[RPA@r2SCAN] KTlS (space group P3m1): heat of formation = -0.9 eV per atom
[rev-vdW-DF2] KRhTe2 (space group #164): heat of formation = -0.6 eV per atom
[HSE06] nickel metasilicate (space group #161): heat of formation = -2.1 eV per atom
[r²SCAN] Ir4Sb4Se3S (space group #146): heat of formation = -0.5 eV per atom